crystal & case & functional & remark & net reaction energy per atom removed [eV] \\
\hline
fluorinated α-Al2O3(0001) with 10.2×10¹⁴ F/cm² & reaction Al* + 3 F* + 2 HNMe2(g) → Al vacancy + AlF(NMe2)2(g) + 2 HF(g) at a top Al atom (originally bonded to 3 F and 3 O), rebuilt surface, 1.37 nm² simulation cell & HSE06-D3(BJ)//r2SCAN+rVV10 & r2SCAN+rVV10 missed its lab check on which materials etch; the starting site has a lower form; the surface has many rebuilt forms, and lower ones may exist & 6.42 \\